{"formula": "single Sb adatom on α-cristobalite SiO2(101) with 2.4 OSiMe3 and 2.4 OH per nm²", "case": "unreacted adsorbed state", "xc": "rev-vdW-DF2", "remark": "the same calculation in r2SCAN+rVV10 missed its lab check; an atom lies within the surface", "adatom binding energy E_b, free-atom reference (positive = bound) [eV]": 0.24}